DFT results

crystal; symmetry; case; functional; remark; result
Y2Mg2Si2Te; R3m; (11-20) surface; r2SCAN; on (11−20), with the saddle 0.26 eV below the gas; dissociative adsorption barrier of gas-phase NH3 (r2SCAN) 0.00 eV
Y5SiSe4(010) slab; Immm; -; r2SCAN; on (010), N next to Y, H to Si and Y; "dissociative adsorption barrier of gas-phase NH3 (r2SCAN) 0.09 eV; dissociation barrier of adsorbed NH3 (r2SCAN) 1.07 eV; energy of the NH3 dissociation transition state with the r2SCAN functional 0.09 eV; r2SCAN final-state (FS) energy of NH3 split into neighbouring adsorbates -0.46 eV"
Sr3Yb2As3(0001) slab; P6_3/mcm; -; r2SCAN; on (0001), with the saddle 0.02 eV below the gas; dissociative adsorption barrier of gas-phase NH3 (r2SCAN) 0.00 eV
Be2Al3As3Te2(100) slab; Imm2; -; r2SCAN; on (100), with the saddle 0.81 eV below the gas; dissociative adsorption barrier of gas-phase NH3 (r2SCAN) 0.00 eV
MnAlSi(111) slab; P4/nmm; -; r2SCAN; on (111), N next to Al, H to Al and Mn; "dissociative adsorption barrier of gas-phase NH3 (r2SCAN) 0.32 eV; dissociation barrier of adsorbed NH3 (r2SCAN) 1.22 eV; energy of the NH3 dissociation transition state with the r2SCAN functional 0.32 eV"
La5NSe4; I4/m; (001) surface; r2SCAN; on (001), with the saddle 0.37 eV below the gas; dissociative adsorption barrier of gas-phase NH3 (r2SCAN) 0.00 eV
NaY4GaS4(001) slab; I4/m; -; r2SCAN; on (001), with the saddle 0.20 eV below the gas; dissociative adsorption barrier of gas-phase NH3 (r2SCAN) 0.00 eV
LiSn3; R-3m; (0001) surface; r2SCAN; on (0001), N next to Li, H to Li and Sn; "dissociative adsorption barrier of gas-phase NH3 (r2SCAN) 0.38 eV; dissociation barrier of adsorbed NH3 (r2SCAN) 1.15 eV; energy of the NH3 dissociation transition state with the r2SCAN functional 0.38 eV"
Co2ZrIn; Fm-3m; (110) surface; r2SCAN; on (110), with the saddle 0.33 eV below the gas; dissociative adsorption barrier of gas-phase NH3 (r2SCAN) 0.00 eV
Ca2ZnGa(011) slab; Pmc2_1; -; r2SCAN; on the second side of (011), with the saddle 0.11 eV below the gas; dissociative adsorption barrier of gas-phase NH3 (r2SCAN) 0.00 eV
Ba2CBi(110) slab; I-42d; -; r2SCAN; on (110), with the saddle 0.07 eV below the gas; dissociative adsorption barrier of gas-phase NH3 (r2SCAN) 0.00 eV
Ca2CrN3; P-1; (110) surface; r2SCAN; on (110), with the saddle 0.78 eV below the gas; dissociative adsorption barrier of gas-phase NH3 (r2SCAN) 0.00 eV
Sr19In13(001) slab; P4/m; -; r2SCAN; on the In side of (001), N next to Sr, H to In and Sr; "dissociative adsorption barrier of gas-phase NH3 (r2SCAN) 0.00 eV; dissociation barrier of adsorbed NH3 (r2SCAN) 0.75 eV; energy of the NH3 dissociation transition state with the r2SCAN functional 0 eV; r2SCAN final-state (FS) energy of NH3 split into neighbouring adsorbates -1.10 eV"
HfTiCN(01-18) slab; R-3m; -; r2SCAN; on (01−18), with the saddle 0.12 eV below the gas; dissociative adsorption barrier of gas-phase NH3 (r2SCAN) 0.00 eV
L21 Ni2HfGa(110) slab; -; -; r2SCAN; on (110), with the saddle 0.57 eV below the gas; dissociative adsorption barrier of gas-phase NH3 (r2SCAN) 0.00 eV
rock-salt EuO(100) slab; -; -; r2SCAN; on (100), N next to Eu, H to Eu and O; "dissociative adsorption barrier of gas-phase NH3 (r2SCAN) 0.03 eV; dissociation barrier of adsorbed NH3 (r2SCAN) 0.64 eV; energy of the NH3 dissociation transition state with the r2SCAN functional 0.03 eV"